Calculated properties

r2SCAN meta-GGA predicts that MgCd3Te4 [P-4m2] (on the lattice of MgZn3Te4) has a mean electron mass of 0.14 electron masses. mBJ gives Ca2Lu2O5 [P4/mmm] a mean electron mass of 1.61 electron masses.